Formula  System  Theory  Remark  Result
surface-fluorinated monoclinic HfO2(-111) (F areal density 18.3 nm⁻²)  one impact of a neutral 25 eV H atom, incident along the normal, on a line that passes 1.14 Å from F 1.0 Å above the top and 1.30 Å from Hf 0.5 Å below the top, slab at 0 K  r²SCAN molecular dynamics  not checked against measurements; the slab is thin for this impact; one trajectory, not a mean  kinetic energy of the transmitted H 20.51 eV; share of its energy that the transmitted H keeps 82.1 %; exit angle of the transmitted H (from the normal) 33 degrees; scattering angle of the transmitted H (from its incident direction) 33 degrees
monolayer of MoS2  one impact of a neutral 25 eV H atom, incident along the normal, on a line that passes 1.44 Å from S at the top and 1.89 Å from S at the top, slab at 0 K  r²SCAN molecular dynamics  not checked against measurements; the error in the total energy is over a tenth of the energy lost; one trajectory, not a mean  kinetic energy of the transmitted H 24.94 eV; share of its energy that the transmitted H keeps 99.7 %